Ga2AlAs3 (I-4m2)
functional: GFN1-xTB (tight binding)
GH: 28.70 GPa
VRH Young's modulus: 74.07 GPa
elastic tensor component C11: 102.1 GPa
elastic tensor component C12: 28.63 GPa
elastic tensor component C13: 46.13 GPa
elastic tensor component C33: 83.62 GPa

GeSiO4 (Pc), under biaxial strain of +1.5% in the (001) plane
functional: revPBE+D3(BJ)
calculated minimum direct band gap: 4.929 eV

MoS2, sheet
functional: SCAN
calculated Eg: 1.75 eV

Zn3MgO4 (Cm), under biaxial strain of +1.2% in the (100) plane
functional: MACE-MPA-0 (machine-learned potential)
mean atomic volume: 12.5 A^3/atom